{"compound": "HfPd2NiGe2", "space_group": "No. 115", "method": "SevenNet-l3i5 (machine-learned potential)", "elastic constant C11 [GPa]": 167.2, "elastic constant C12 [GPa]": 145.8, "elastic constant C13 [GPa]": 104.5, "elastic constant C33 [GPa]": 257.2, "elastic constant C44 [GPa]": -35.26}
{"compound": "In7Te", "space_group": "No. 225", "method": "HSE", "elastic constant C11 [GPa]": 30.55, "elastic constant C12 [GPa]": 38.96, "elastic constant C44 [GPa]": 11.72}
{"compound": "RuPt2AgAu4", "space_group": "R-3m", "method": "MACE-MPA-0 (machine-learned potential)", "elastic constant C11 [GPa]": 240.0, "elastic constant C12 [GPa]": 142.8, "elastic constant C13 [GPa]": 102.7, "elastic constant C33 [GPa]": 262.7, "elastic constant C44 [GPa]": 18.19}
{"compound": "tetragonal scheelite lutetium niobate", "method": "MACE-MPA-0 (machine-learned potential)", "remark": "doubtful: the cell is unstable against strain in DFT", "elastic constant C11 [GPa]": 271.7, "elastic constant C12 [GPa]": 123.7, "elastic constant C13 [GPa]": 72.14, "elastic constant C33 [GPa]": 209.1, "elastic constant C44 [GPa]": 35.02}